DFT results

Calculations on the Mg₂NiAg(110) surface (P4/mmm, #123) (10.8 Å slab) with mBEEF yield a density of states within about 0.2 eV of the Fermi level of 0.459 states/eV per atom.

Calculations on a Ni_Pt center in MgScPtCu (F-43m, #216) (on 1 of 8 sublattice sites) with optB88-vdW yield a density of states within about 0.4 eV of the Fermi level of 0.595 states/eV per atom.

With r²SCAN, we obtain for the Ni₂CuIn(100) surface (I-4m2, #119) (9.3 Å slab) a density of states within about 0.2 eV of the Fermi level of 0.714 states/eV per atom.

Calculations on a Ti_Ag center in orthorhombic AgCNS (on 1 of 8 sublattice sites) with PBEsol yield a largest spin moment on one atom of 1.121 μB.